DFT results

crystal	symmetry	case	theory	result
Ba2CdUS5	Cmc21	-	r²SCAN+rVV10	nearest-neighbour bond length d(Cd–S) 2.44 angstrom; nearest-neighbour bond length d(U–S) 2.64 angstrom; nearest-neighbour bond length d(Ba–S) 3.08 angstrom
Ba2PdAg3	Fmmm	-	r2SCAN meta-GGA	heat of formation -0.36 eV atom⁻¹
Li3Pd4Sb	I4/mmm	-	HSE06 hybrid DFT	calculated band-gap energy 0.00 eV
NaAgSe	Pnma	-	r2SCAN meta-GGA	V/N 21.3 Å3/atom
Na2Sr3NpO6	C2/m	-	r²SCAN+U	depth of the other spin channel's band edge below the valence band maximum 1.50 eV; energy of the other spin channel's band edge above the conduction band minimum 0.36 eV
CaNi2GeN	Cmcm	-	r2SCAN meta-GGA	absolute value of the nuclear quadrupole coupling constant of nickel 8.33 MHz; position of the highest-frequency peak in the nickel NQR spectrum 4.42 MHz; main component Vzz of the EFG tensor at Ge 6.04 ×10²¹ V/m²; η of the EFG at Ge 0.41; absolute value of the nuclear quadrupole coupling constant of germanium 28.6 MHz; position of the highest-frequency peak in the germanium NQR spectrum 4.70 MHz
ScSi2	Cmcm	-	r2SCAN meta-GGA	DOS at the Fermi level 0.35 per eV per atom
Ca8NiIn2	C2/m	-	r2SCAN meta-GGA	V/N 31.5 Å3/atom
Fe14GaSi	P4/mmm	-	r2SCAN meta-GGA	nearest-neighbour Fe–Fe distance 2.47 angstrom; nearest-neighbour bond length d(Fe–Ga) 2.48 angstrom; nearest-neighbour bond length d(Fe–Si) 2.48 angstrom
RbIBr	I4/mmm	-	r²SCAN+rVV10	heat of formation -1.31 eV atom⁻¹
CsRb2InCl6	P21/c	-	r²SCAN+rVV10	heat of formation -2.01 eV atom⁻¹
NiRuSb4	P2/m	ruthenium-99 Mössbauer spectra	r2SCAN meta-GGA	chemical isomer shift of Ru relative to ruthenium metal -0.52 mm/s; Ru quadrupole coupling constant 0.88 mm/s; main component Vzz of the EFG tensor at Ru 11.3 ×10²¹ V/m²; η of the EFG at Ru 0.61